Simulation summary

triclinic Na₂O₆SiTe [P1̄] by r²SCAN -> theoretical smallest direct gap 3.42 eV
orthorhombic AlFO [Fddd] by r²SCAN -> theoretical smallest direct gap 6.29 eV
orthorhombic rubidium lead bromide (RbPbBr₃) [Pnma] by HSE06 -> theoretical smallest direct gap 2.86 eV
CsPaO3 [Fd-3m] by HSE06 -> theoretical smallest direct gap 4.23 eV
tetragonal BrCaH [P4/nmm] by HSE06 -> theoretical smallest direct gap 5.37 eV
tetragonal FLaS [P4/nmm] by HSE06 -> theoretical smallest direct gap 2.39 eV [experimental value: optical gap 3.0 eV (tetragonal, PbFCl type, diffuse reflectance)]
chalcopyrite As₂SnZn by HSE06+D3 -> theoretical smallest direct gap 0.91 eV, theoretical density 5.68 g cm⁻³, energy relative to competing phases -68 meV atom⁻¹ [experimental value: band gap 0.7 eV, density 5.53 g/cm³ (chalcopyrite, pycnometric)]
trigonal O₆SbThTl [P312] by HSE06 -> theoretical smallest direct gap 3.97 eV